| compound | case | functional | remark | migration barrier (along [0 1 0]) [eV] |
|---|---|---|---|---|
| InGaZnO4 | Si migration by the interstitial mechanism, ordered crystalline, charge +4 | hybrid DFT (HSE06) | In r2SCAN a form with the displaced host atom further from the guest, or the host further rearranged, lies up to 0.4 eV below the lowest compact form; this method missed its lab check | 1.94 |